DFT results

Crystal; Space group; System; Method; Result
MoOCl3; C2; neutral O vacancy, 30-atom cell; PBEsol+DMFT; "largest long-lived d-shell local moment in the paramagnetic state 2.164 μB; maximum short-time (τ = 0) d-shell moment 2.547 μB"
VS; P-6m2; (11-20) surface, 10.9 Å film; PBEsol+DMFT; "largest long-lived d-shell local moment in the paramagnetic state 1.900 μB; maximum short-time (τ = 0) d-shell moment 2.510 μB"
Mo2Co3Rh3; Pm; -; PBEsol+DMFT; "largest long-lived d-shell local moment in the paramagnetic state 0.362 μB; maximum short-time (τ = 0) d-shell moment 1.783 μB; m*/m_band 1.480"
monoclinic Ti2V6C4AsP3; Cm; -; PBEsol+DMFT; "largest long-lived d-shell local moment in the paramagnetic state 0.128 μB; maximum short-time (τ = 0) d-shell moment 1.780 μB; m*/m_band 1.176"